Computed values

## InGaZnO4 in the amorphous state, O atom (bonded to 2 In and 1 Ga; 2.82 Å from the defect) at an O vacancy (charge +2; the missing O was bonded to 1 In, 1 Ga and 1 Zn; nearest metals In at 1.7 Å, Zn at 2.1 Å, Zn at 3.0 Å, Ga at 3.1 Å and Ga at 3.4 Å)
r2SCAN results
remark: such values missed their lab check; a learned potential made the glass; includes a lasting rearrangement of the glass
C_Q(¹⁷O): 2.63 MHz
EFG asymmetry parameter η: 0.44

## amorphous mixed oxide of indium, gallium and zinc in the atomic proportions 2:1:1, O atom (bonded to 2 In, 1 Ga and 1 Zn; to 3 In and 1 Zn without the defect; 2.68 Å from the defect) at an O vacancy holding one H (charge -1; as H on metal; the missing O was bonded to 3 In and 1 Zn; nearest metals Zn at 1.8 Å, In at 2.2 Å, In at 2.7 Å, In at 2.8 Å and In at 3.4 Å)
LAK on r²SCAN geometries results
remark: such values missed their lab check; a learned potential made the glass; it may ionize in a larger cell; metals trap two of the electrons, and in HSE06 such forms are almost never as stable as charge +1; the sign means little, as η is near 1
C_Q(¹⁷O): 1.86 MHz

## amorphous mixed oxide of indium, gallium and zinc in the atomic proportions 3:1:1, O atom (bonded to 2 In, 1 Ga and 1 Zn; 3.04 Å from the defect) at interstitial H (charge +1; as a hydroxyl; nearest metals Ga at 2.4 Å, Zn at 2.7 Å, Zn at 2.8 Å, Zn at 2.9 Å and Ga at 3.0 Å)
r2SCAN results
remark: such values missed their lab check; a learned potential made the glass; the sign means little, as η is near 1
C_Q(¹⁷O): 2.13 MHz
EFG asymmetry parameter η: 0.91

## gallium zinc oxide (amorphous, 1 Ga per 1 Zn), O atom (bonded to 2 Ga and 1 Zn; 3.89 Å from the defect) at interstitial H (charge -1; as a hydroxyl; nearest metals Ga at 2.5 Å, Ga at 2.5 Å, Zn at 2.5 Å, Zn at 2.6 Å and Zn at 2.8 Å)
HSE06 on r²SCAN geometries results
remark: such values missed their lab check; a learned potential made the glass; metals trap two of the electrons, and in HSE06 such forms are almost never as stable as charge +1; the sign means little, as η is near 1
C_Q(¹⁷O): 5.19 MHz

## amorphous mixed oxide of indium, gallium and zinc in the atomic proportions 2:2:1, O atom (bonded to 2 Ga and 1 Zn at 1.85 to 1.94 Å), defect-free quenched configuration #8
r²SCAN with semicore states results
remark: such values missed their lab check; a learned potential made the glass
C_Q(¹⁷O): 6.21 MHz

## amorphous mixed oxide of indium, gallium and zinc in the atomic proportions 1:3:2, O atom (bonded to 2 Ga and 1 Zn; 3.49 Å from the defect) at interstitial H (charge +1; as a hydroxyl; nearest metals Zn at 2.5 Å, In at 2.5 Å, Ga at 2.5 Å, Zn at 2.6 Å and In at 2.7 Å)
HSE06 on r²SCAN geometries results
remark: such values missed their lab check; a learned potential made the glass
C_Q(¹⁷O): 3.63 MHz

## amorphous Ga-Zn oxide (Ga:Zn = 5:1), O atom (bonded to 3 Ga at 1.82 to 2.22 Å), defect-free, quenched sample 1
r²SCAN with semicore states results
remark: such values missed their lab check; a learned potential made the glass
C_Q(¹⁷O): 5.29 MHz

## amorphous mixed oxide of indium, gallium and zinc in the atomic proportions 2:1:3, O atom (bonded to 1 In and 3 Zn at 1.87 to 2.31 Å), defect-free quenched configuration #1
r²SCAN with semicore states results
remark: such values missed their lab check; a learned potential made the glass
C_Q(¹⁷O): 2.27 MHz